formula & symmetry & system & functional & remark & result \\
\hline
one Ti atom on free-standing graphene with a six-atom hole (one ring) whose 6 rim atoms each carry one F & - & - & r2SCAN+rVV10 & this method missed its lab check & energy relative to the free atom (at the transition state for passing through) -1.34 eV; energy relative to bulk Ti (at the transition state for passing through) 3.53 eV; energy relative to an adatom on the pristine sheet (at the transition state for passing through) 0.16 eV \\
diamond cubic silicon & Fd-3m & As_Si–C_i complex, charge 0, spin 1/2, about Cs symmetry, nucleus: Si with 1 C at 1.86 Å and 3 Si at 2.32 to 2.43 Å, 1.86 Å from the atom with the most spin & DD-PBE0 on HSE06 geometries & sensitive to the k-mesh & net spin on the atom (in its Voronoi cell) 0.016 electrons \\
wurtzite GaN co-doped with Sr (16.7% of cation sites) and Ge (16.7% of cation sites) & - & fully relaxed Ga32Sr8Ge8N48 supercell, one special quasi-random structure & r2SCAN+rVV10 & - & volume per cation site 25.11 Å³; c/a ratio 1.619; mean internal parameter u 0.3793 \\
substitutional nitrogen impurity (N_O) in an amorphous oxide of In and Zn in the atomic ratio 1:3 & - & O site originally coordinated by three Zn at 1.95, 2.00 and 2.03 Å and one In at 2.05 Å & DD-PBE0 & a learned potential made the glass; not checked against measurements, and a related check on crystals missed; a single hole may be bound too weakly; one site in one model & effective correlation energy U -0.49 eV \\
transition state in the aqueous cleavage of the Y-O bond of Y(OH)2(H2O)-OY(OH)2(H2O) (a cluster model of Y2O3) by water & - & 3 further explicit waters, in pure water, hydrolysis; at this point: Y-O breaks & B3LYP-D4/C-PCM & - & Y-O distance (bond to the leaving group) 3.300 Å; magnitude of the imaginary frequency 85 cm-1 \\
InGaZnO4 (IGZO) & P2/m & Zn_Ga–Zn_Ga complex, cation-ordered supercell, global-minimum configuration found per charge state & HSE06 & the supercell may bias an open shell's anisotropy; its two charges lie on unlike sites or axes; not checked against measurements & transition level above the valence band top at a hydrostatic volume change of -1.5% (0/-1) 0.728 eV; transition level above the valence band top at a hydrostatic volume change of +1.5% (0/-1) 0.788 eV; transition level above the valence band top at -2% biaxial strain in the (001) plane (0/-1) 0.889 eV; transition level above the valence band top at +2% biaxial strain in the (001) plane (0/-1) 0.632 eV; transition level above the valence band top at -1% strain under uniaxial stress along [100] (0/-1) 0.753 eV; transition level above the valence band top at +1% strain under uniaxial stress along [100] (0/-1) 0.763 eV \\
an extra H atom in amorphous Mo2C & - & in one cell, at the highest saddle of the easiest endless path, with nearby atoms Mo 1.78, Mo 1.87, Mo 1.89 Å away, without zero-point energy & r2SCAN & not checked against measurements; for H in metallic glasses such barriers are mostly above the measured ones; a learned potential made the glass & activation energy of permeation (per atom, from H2 gas) 0.56 eV; activation energy of diffusion 0.68 eV \\
clean InP(110) surface & - & surface In atom (bonded to 3 P, and to O of the adsorbate; 0.5 Å below the adsorbate-free surface's top heavy atom) beside intact adsorbed EtOH, adsorption density 0.68 nm⁻² & PBEsol ΔSCF on r2SCAN+rVV10 geometries & its lab check passed, but had no case like this; its calibration, in a metal, may not carry over & core-level In 3d5/2 binding energy (from the vacuum level of the adsorbate-free surface, calibrated to one measured line) 449.21 eV \\
the gas-phase dissociation InMe2(SiH3) → InMe2 + SiH3 & - & - & PBE0-D3(BJ)//ωB97X-D3(BJ) & not checked against measurements & bond dissociation energy at 0 K 2.60 eV \\
WI adsorbed on Si-terminated tetragonal WSi2(112) & - & - & rev-vdW-DF2 & this method missed its lab check & formation energy (against W(s), HI(g) and H2(g)) -1.17 eV \\
Si-substituted Pca2₁ HfO2, 3.12% of cation sites & - & fully relaxed Hf31SiO64 supercell, one special quasi-random structure & r2SCAN+rVV10 & - & mean static permittivity (at fixed strain) 22.3; static permittivity along the long axis a (at fixed strain) 19.3; static permittivity along b (at fixed strain) 25.0; static permittivity along the polar axis c (at fixed strain) 22.6 \\
gaseous GeCl3Br & - & name: bromotrichlorogermane & binary-encounter-Bethe (BEB) theory on Hartree-Fock orbitals with an ωB97M-V threshold & not checked against measurements & total electron-impact ionization cross section at 100 eV 14.5 Å²; total electron-impact ionization cross section at 200 eV 11.1 Å²; total electron-impact ionization cross section at 500 eV 6.34 Å²; total electron-impact ionization cross section at 1000 eV 3.79 Å² \\
a-SiO2 (4.1 OH/nm²) & - & reaction [C2H3O2]* + Hf(NMe2)4 → NMe2* + [C2H3O2]Hf(NMe2)3 (Hf(NMe2)4 = tetrakis(dimethylamido)hafnium) at a full inhibitor layer of acetic acid (bound by AcOH + OH* → C2H3O2* + H2O; 3.4 per nm²), 1.45 nm² surface unit cell & r2SCAN+rVV10 & not checked against measurements; one patch of a glass that a learned potential made; the slab has a lower form & reaction energy (from the separated reactants to the adsorbed products) -1.77 eV; reaction energy (from the separated reactants to the separated products) -0.75 eV \\
Mg2Tl & P-62m & crystal structure from r2SCAN & PBEsol & - & ballistic conductance per area (across the (0001) plane) 0.563 ×10¹⁵ S/m²; ballistic conductance per area (across the (10-10) plane) 0.457 ×10¹⁵ S/m²; ballistic conductance per area (across the (11-20) plane) 0.449 ×10¹⁵ S/m²; ballistic conductance per area (across the (10-11) plane) 0.576 ×10¹⁵ S/m² \\
N–Sn pair (neutral atoms, isolated) & - & lowest electronic state found, relative to the separated-atom limit & scalar-relativistic CCSD(T) & not checked against measurements & interaction energy (0.15 Å apart) 11432.8 eV; interaction energy (0.2 Å apart) 6657.6 eV; interaction energy (0.25 Å apart) 4132.4 eV; interaction energy (0.3 Å apart) 2707.5 eV; interaction energy (0.35 Å apart) 1869.8 eV; interaction energy (0.4 Å apart) 1347.6 eV \\
gas-phase dissociation BCl2(NSi2H6)⁻ → BCl(NSi2H6)⁻ (rearranged) + Cl & - & - & ωB97M-V//ωB97X-D3(BJ) & not checked against measurements; the ion is at best metastable & dissociation energy at 0 K 2.47 eV \\
scission of surface-bound W(CO)2 into surface-bound W(CO) and CO on W(110) & - & - & RPBE//rev-vdW-DF2 & this method puts whole depositions too far uphill & reaction energy (each species adsorbed separately) 0.59 eV \\
B2CRh2Y & I4/mmm & crystal structure from r2SCAN & PBEsol + Boltzmann transport with a constant mean free path & not checked against measurements & transverse orbital magnetoresistance Δρ/ρ (averaged over three axes, with field times mean free path at 100 T nm) 0.92 %; transverse orbital magnetoresistance Δρ/ρ (averaged over three axes, with field times mean free path at 1000 T nm) 22 %; longitudinal orbital magnetoresistance Δρ/ρ (averaged over three axes, with field times mean free path at 100 T nm) 0.33 %; longitudinal orbital magnetoresistance Δρ/ρ (averaged over three axes, with field times mean free path at 1000 T nm) 8.8 % \\
gaseous InHF⁺ & - & cation of: fluorohydridoindium & ωB97M-V//ωB97X-D3(BJ) & - & ground-state spin multiplicity 1 \\
Cl guest atoms at the symmetric (10-12)[1-210] tilt boundary of hcp Ru & - & sitting substitutionally on Ru positions, solute excess counted as 2.92 solute atoms per nm² & PBEsol + Landauer transport & the same calculation in r2SCAN missed its lab check on pure metals' clean boundaries; may not be converged & specific resistance added to the clean boundary's 0.119 fΩ m²; specific resistance 0.663 fΩ m²; mean electron reflection probability 53.4 %; Landauer conductance per area 0.8059 ×10¹⁵ S/m² \\
amorphous Si3N4 film surface with NH2 and NH site densities of 4.3 and 4.3 nm⁻², respectively & - & MoO2Cl2 adsorbed on a full inhibitor layer of acetic acid (bound by AcOH + NH2* → C2H3O2* + NH3; 4.3 per nm²), lateral cell area 1.16 nm², under 10 Pa of gas & transition-state theory on optB88-vdW//r2SCAN+rVV10 & not checked against measurements; one patch of a glass that a learned potential made; the slab has a lower form; with estimated vibrations & log10 of the equilibrium fractional coverage by the intact molecule, ignoring reactions (400 °C) -5.3 \\
SiF2 adsorption complex on fully NH-terminated TiN(111), the NH sitting in the following N layer positions & - & coverage 1.08 × 10¹⁴ cm⁻², molecular state & r2SCAN+rVV10 & an idealized termination & shortest bond from adsorbate Si to surface N 1.71 Å; shortest hydrogen bond (N-H···F, from the surface's H to the acceptor) 2.04 Å; largest change in Si-F bond length on adsorption 0.004 Å \\
Al(N(CH3)2)(acac)* → Al(N(CH3)2)* + acac* on Al/Rh-terminated RhAl(110) & - & acac: acetylacetonate & optB88-vdW//rev-vdW-DF2 & the same calculation in rev-vdW-DF2 missed its lab check; DFT didn't follow the whole path & activation barrier from the adsorbed reactant 1.57 eV \\
the gas-phase dissociation GaCl(NEtMe)⁻ → GaCl⁻ + NEtMe & - & - & ωB97M-V//ωB97X-D3(BJ) & not checked against measurements & dissociation energy at 0 K 2.96 eV \\